{"compound": "one strontium atom on an unsupported 1H-phase MoTe2 monolayer with one tellurium vacancy on the upper side", "method": "RPBE on r2SCAN+rVV10 geometries", "remark": "the same calculation in r2SCAN+rVV10 missed its lab check", "binding energy (at its deepest site, against the free atom, positive if bound) [eV]": 2.77, "energy relative to the free atom (at the transition state for passing through) [eV]": 1.75, "energy relative to an adatom on the pristine sheet (at its deepest site) [eV]": -2.35, "energy relative to an adatom on the pristine sheet (at the transition state for passing through) [eV]": 2.17}
{"compound": "gaseous GeCl2(OEt)", "system": "name: dichloro(ethoxo)germanium", "method": "binary-encounter-Bethe (BEB) theory on G0W0 levels//ωB97X-D3(BJ)", "remark": "not checked against measurements", "electron energy at the peak of the ionization cross section [eV]": 72}
{"compound": "4H-silicon carbide", "system": "germanium-magnesium pair (Ge_Si–Mg_Si), Si(h) and Si(k) sites, total magnetization 1 μ_B (q = -1) and 0 μ_B (q = -2)", "method": "DFT (r2SCAN)", "remark": "the pair isn't bound at some charges; such values missed their lab check", "relaxation energy (charge -1, from the geometry of charge -2) [eV]": 0.22, "Huang Rhys factor (charge -1, from the geometry of charge -2)": 3.2, "effective phonon energy (charge -1, along the -1/-2 configuration coordinate) [meV]": 52, "relaxation energy (charge -2, from the geometry of charge -1) [eV]": 0.32, "Huang Rhys factor (charge -2, from the geometry of charge -1)": 4.4, "effective phonon energy (charge -2, along the -1/-2 configuration coordinate) [meV]": 63}
{"compound": "hydroxylated monoclinic HfO2(-111), with 2.3 terminal OH and 2.3 bridging OH per nm²", "system": "O atom (bonded to C and Hf; one of 2 alike) of intact adsorbed Hf(OiPr)4, coverage 0.57 per nm²", "method": "PBEsol ΔSCF on r2SCAN+rVV10 geometries", "remark": "its lab check passed, but had no case like this", "core-level O 1s binding energy (from the vacuum level of the adsorbate-free surface, calibrated to one measured line) [eV]": 535.81, "core-level O 1s binding-energy shift (relative to the substrate's own line) [eV]": 0.46}
{"compound": "amorphous InGaO_x (In/Ga = 3/1)", "system": "O atom (bonded to 4 In; 3.53 Å from the defect) at interstitial H (charge -1; as a hydroxyl; nearest metals In at 2.6 Å, In at 2.6 Å, In at 3.0 Å, In at 3.0 Å and Ga at 3.2 Å)", "method": "LAK on r2SCAN geometries", "remark": "such values missed their lab check; a learned potential made the glass; it may ionize in a larger cell; metals trap two of the electrons, and in HSE06 such forms are almost never as stable as charge +1; includes a lasting rearrangement of the glass", "quadrupole coupling C_Q of ¹⁷O [MHz]": 3.35}
{"compound": "HZO", "space_group": "Pc", "system": "iron dopant on a hafnium site, polar orthorhombic phase, Hf and Zr in alternate (001) planes, charge +1, spin 5/2, about C1 symmetry, nucleus: O with 1 Fe at 2.16 Å, 1 Hf at 2.29 Å and 1 Zr at 2.33 Å, 2.16 Å from the atom with the most spin", "method": "DD-PBE0 on HSE06 geometries", "remark": "a lower, rearranged state exists", "isotropic ¹⁷O hyperfine coupling a [MHz]": -18.3, "axial ¹⁷O hyperfine coupling b (A∥ = a + 2b) [MHz]": -23.4, "quadrupole coupling eQVzz/h of ¹⁷O [MHz]": -13.5, "net spin on the atom (in its Voronoi cell) [electrons]": 0.917}
{"compound": "F absorbed interstitially just under the Si-terminated Mo3Si(110) surface", "system": "7 F* per cell, areal density 10.3 nm⁻², weakest-binding one moved to its minimum-energy site in the first 2.15 Å under the surface, other F* staying adsorbed", "method": "rev-vdW-DF2", "largest displacement of a host atom (in the cell, from all its F atoms together) [Å]": 0.47, "strain energy of the host lattice (in the cell, from all its F atoms together) [eV]": 3.46}
{"compound": "amorphous mixed oxide of indium, gallium and zinc in the atomic proportions 2:1:2", "system": "Zn atom (bonded to 5 O; 2.84 Å from the defect) at an O vacancy (charge 0; the missing O was bonded to 2 Ga and 1 Zn; nearest metals Ga at 1.3 Å, Zn at 1.9 Å, Ga at 2.7 Å, Zn at 2.8 Å and In at 3.4 Å)", "method": "DFT (r2SCAN)", "remark": "not checked against measurements; a learned potential made the glass; includes a lasting rearrangement of the glass; with the core hole its sign may differ", "initial-state Zn 1s binding-energy shift (relative to its element's mean in the defect-free film) [eV]": -0.53, "initial-state Zn 1s binding-energy shift (relative to the same atom without the defect) [eV]": 0.00}
{"compound": "beta-silicon nitride", "system": "carbon-germanium pair (C_Si–Ge_Si), charge +1, spin 1/2, about C1 symmetry, nucleus: N with 3 Si at 1.74 to 1.75 Å, 2.79 Å from the atom with the most spin", "method": "DD-PBE0 on HSE06 geometries", "isotropic ¹⁴N hyperfine coupling a [MHz]": 5.98, "axial ¹⁴N hyperfine coupling b (A∥ = a + 2b) [MHz]": 3.62, "quadrupole coupling eQVzz/h of ¹⁴N [MHz]": -1.93, "net spin on the atom (in its Voronoi cell) [electrons]": 0.061}
{"compound": "single-layer WSe2 with an amorphous HfO2 overlayer", "system": "Hf atom (bonded to 6 O at 1.97 to 2.48 Å; 4.8 Å from the defect's centre; 3.5 Å into the amorphous HfO2 from the interface) at an O vacancy with added H (charge +3; 0.9 Å into the amorphous HfO2 from the interface) in a stack", "method": "r2SCAN ΔSCF on HSE06+D3(BJ) geometries", "remark": "atoms' shifts narrowly missed their lab check; one small model of the interface; includes a wider rearrangement of the stack; an unsure alignment; atoms move off their sites; the passivant doesn't stay bonded at the defect; the frozen core made Hf's shifts 21% too large in test molecules", "core-level Hf 4f binding-energy shift (relative to the mean line inside the amorphous HfO2 without the defect) [eV]": 0.44}
{"compound": "Hf(NH₃)F₄* → Hf(NH₃)F₃* + F* on Hf/N-terminated HfN(100)", "method": "optB88-vdW//rev-vdW-DF2", "remark": "this method puts whole depositions too far uphill", "reaction energy (each species adsorbed separately) [eV]": 0.59}
{"compound": "InF3(01-12)", "system": "ligand transfer F* + AlCl(CH3)2 → CH3* + AlFCl(CH3), which hands CH3 to a top In atom (originally bonded to 6 F), periodic surface cell, 1.17 nm² in area", "method": "r2SCAN+rVV10", "remark": "this method missed its lab check on barriers; a more strongly bound state lies off this path", "overall barrier (largest rise from any state to a later one, desorption included) [eV]": 1.86}
{"compound": "isolated Ni adatom on W(110) under 3% biaxial compressive strain", "method": "DFT (PBEsol)", "remark": "not checked against measurements", "hopping diffusion barrier in the easiest direction [eV]": 0.512}
{"compound": "copper", "space_group": "Fm-3m", "system": "cleavage fracture on a (100) plane decorated with Ge_Cu substitutional defects, germanium sheet concentration 3.92/nm², equivalent to 1 in every 4 primitive planar cells, neutral supercell, split at an interlayer distance of 1.79 Å", "method": "r2SCAN+rVV10 on r2SCAN geometries", "remark": "not checked against measurements", "change in the rigid work of separation per Ge atom (from the pure crystal's) [eV]": -0.72, "peak traction (in rigid separation, estimated at r2SCAN's peak opening) [GPa]": 22.5, "relative change in the peak traction (from the pure crystal's, estimated at r2SCAN's peak opening) [%]": -11.0}
{"compound": "Mg3CdTe4", "space_group": "P-43m", "system": "zirconium dopant on a magnesium site, ordered alloy", "method": "r2SCAN+rVV10", "remark": "the spin is unsure", "unpaired electrons (charge +2)": 0.0, "unpaired electrons (charge +1)": 1, "unpaired electrons (charge 0)": 2, "local moment on the Zr atom (charge +1, in its PAW sphere) [μB]": 0.66, "local moment on the Zr atom (charge 0, in its PAW sphere) [μB]": 1.20}
{"compound": "amorphous InGaZnO4 with 6.9 OH per nm²", "system": "band of the Ga-O stretch of OH bonded to Ga and In (one mode per cell) at the reacting site before the step O-GaMe2* + H2O → O-GaMe(OH)* + CH4 (earlier: GaMe3 binds at O-H and loses Me as CH4), 1.2 nm² cell", "method": "DFT (PBEsol)", "remark": "not checked against measurements; one small patch, and a learned potential made the glass; noisy force constants; less sure, as it couples to atoms that were held", "infrared intensity (per cell, field normal to the surface) [km/mol]": 1.9}